DFT results

1. Ge dangling bond back-bonded to three Si atoms near the SiO$_2$/relaxed Si$_{0.75}$Ge$_{0.25}$(001) interface, 0.5 Å into the Si0.75Ge0.25 from interface 2, total charge 0, reaction: Ge• + HF → Ge-F + H: LC-ωPBE (remark: one path at one site in one model; not checked against measurements) energy of the initial state relative to the neutral dangling bond alone and HF in the gas -0.12 eV, energy of the transition state relative to the neutral dangling bond alone and HF in the gas 2.11 eV, energy of the final state relative to the neutral dangling bond alone and HF in the gas 1.34 eV, reaction energy from separated reactants to separated products 1.28 eV
2. interface model 2 of SiO$_2$ on Si(001), Si dangling bond (backed by three Si, a model of the Pb1 centre) near the interface, 1.1 Å into the Si from interface 2, total charge 0, reaction: Si• + HF → Si-F + H: RPBE (remark: one path at one site in one model; the released atom ends up bonded, not free; an end point may not be fully relaxed; not checked against measurements) energy of the initial state relative to the neutral dangling bond alone and HF in the gas 0.37 eV, energy of the transition state relative to the neutral dangling bond alone and HF in the gas 1.50 eV